First-principles data

crystal & space group & system & method & remark & result \\
\hline
MgSbSe$_3$ & R-3 & - & r2SCAN+D4 & - & harmonic average of the effective mass of holes over crystal directions 0.971 m_e \\
WMoO6 & Pmc21 & sheet, 2 layers & rev-vdW-DF2 & - & harmonic average of the effective mass of holes over crystal directions 1.212 m_e \\
wurtzite MgO & - & - & PBEsol & - & harmonic average of the effective mass of holes over crystal directions 0.969 m_e \\
BaSrScTaO$_6$ & F-43m & - & LDA & doubtful & harmonic average of the effective mass of holes over crystal directions 1.212 m_e \\
AlNbAs2Br2 & Pm & - & WC & doubtful: the gap is so narrow that the bands may be inverted & harmonic average of the effective mass of holes over crystal directions 0.668 m_e \\
HfCl$_4$ & P2/c & - & LDA & doubtful & harmonic average of the effective mass of holes over crystal directions 1.129 m_e \\
LuTlAsCl & R3m & - & PBE+D3(BJ) & - & harmonic average of the effective mass of holes over crystal directions 0.834 m_e; polycrystalline shear modulus in the Voigt-Reuss-Hill approximation 13.49 GPa; VRH Young's modulus 33.99 GPa; elastic modulus C$_{11}$ 67.52 GPa; elastic modulus C$_{12}$ 16.32 GPa \\
Bi$_3$Sb$_3$Se$_5$S$_4$ & - & 2D sheet & PBE+D3(BJ) & - & harmonic average of the effective mass of holes over crystal directions 1.250 m_e \\
In3GaTeSe3 & Cm & - & PBE+D3 & doubtful: the gap is so narrow that the bands may be inverted & harmonic average of the effective mass of holes over crystal directions 0.108 m_e \\
In9Ga3Se9TeS2 & P31m & - & LDA & doubtful: the gap is so narrow that the bands may be inverted & harmonic average of the effective mass of holes over crystal directions 0.086 m_e \\
SnS2 & Fdd2 & - & r2SCAN & - & harmonic average of the effective mass of holes over crystal directions 0.682 m_e \\
SnGeSeS$_3$ & Pm & - & PBE+D3(BJ) & doubtful & harmonic average of the effective mass of holes over crystal directions 0.719 m_e \\
cubic AlF$_3$ & - & - & PBE & doubtful & harmonic average of the effective mass of holes over crystal directions 2.304 m_e \\
HfPb$_2$Si$_3$N$_8$ & Pm & - & PBE & doubtful & harmonic average of the effective mass of holes over crystal directions 1.326 m_e \\
Cs2Pb2I5Br & I4/mmm & - & r2SCAN & - & harmonic average of the effective mass of holes over crystal directions 0.158 m_e \\
Al$_3$InGa$_2$As$_6$ & P1 & - & LAK & - & harmonic average of the effective mass of holes over crystal directions 0.226 m_e \\
α-HgI$_2$ & - & 2D sheet, 3-layer slab & LDA & - & harmonic average of the effective mass of holes over crystal directions 0.654 m_e \\
WSBr & F-43m & - & LDA & doubtful & harmonic average of the effective mass of holes over crystal directions 3.552 m_e \\
1T-HfSe2 & P-3m1 & sheet, 2 layers & LDA & doubtful: the gap is so narrow that the bands may be inverted & harmonic average of the effective mass of holes over crystal directions 0.167 m_e \\
ScInGa2O6 & R3 & - & PBEsol & doubtful & harmonic average of the effective mass of holes over crystal directions 1.957 m_e \\
BaSrTe$_2$O$_6$ & Pm & - & LDA & doubtful & harmonic average of the effective mass of holes over crystal directions 0.837 m_e \\
ordered Hf$_{0.4}$Zr$_{0.6}$S$_2$ & C2/m & - & r2SCAN+D3(BJ) & doubtful: differences from other cells or methods may come from unequal k-meshes, smearings or other settings & harmonic average of the effective mass of holes over crystal directions 0.801 m_e \\
ordered Sc$_{0.6}$In$_{0.4}$N & C2/m & - & r2SCAN & doubtful & harmonic average of the effective mass of holes over crystal directions 0.835 m_e \\
InGa3As4 & P-43m & - & PBEsol & doubtful: the gap is so narrow that the bands may be inverted & harmonic average of the effective mass of holes over crystal directions 0.046 m_e \\
Hf$_3$S$_5$Se & Cm & 2D sheet, 1-layer & vdW-DF-cx & - & harmonic average of the effective mass of holes over crystal directions 0.226 m_e \\
Lu4O3S3 & Pm & - & PBEsol & doubtful & harmonic average of the effective mass of holes over crystal directions 0.922 m_e \\
Cd$_2$Zn$_3$S$_3$Se$_2$ & R3m & - & LDA & - & harmonic average of the effective mass of holes over crystal directions 0.351 m_e; polycrystalline shear modulus in the Voigt-Reuss-Hill approximation 25.22 GPa; VRH Young's modulus 67.52 GPa; elastic modulus C$_{11}$ 102.1 GPa; elastic modulus C$_{12}$ 52.79 GPa \\
Li$_2$CuVS$_4$ & P-42m & - & LAK & - & harmonic average of the effective mass of holes over crystal directions 1.805 m_e \\
W3S4Se2 & Cm & - & PBE+D3(BJ) & - & harmonic average of the effective mass of holes over crystal directions 0.682 m_e \\
Hf4ZrS10 & C2/m & - & PBE+D3(BJ) & - & harmonic average of the effective mass of holes over crystal directions 0.654 m_e; polycrystalline shear modulus in the Voigt-Reuss-Hill approximation 28.46 GPa; VRH Young's modulus 69.06 GPa \\
Sc$_3$InGa$_4$N$_8$ & P1 & - & PBEsol & doubtful & harmonic average of the effective mass of holes over crystal directions 1.862 m_e \\
BiSbSeTe$_2$ & P2/m & 2D sheet, 1-layer & r2SCAN+D3(BJ) & doubtful & harmonic average of the effective mass of holes over crystal directions 0.280 m_e \\